Calculated properties

Q: What does DFT (PBEsol) give for lutetium sulfide [Pnma] (ε_[001] = -2%, uniaxial)?
A: The theoretical E_g (direct) is 0.396 eV.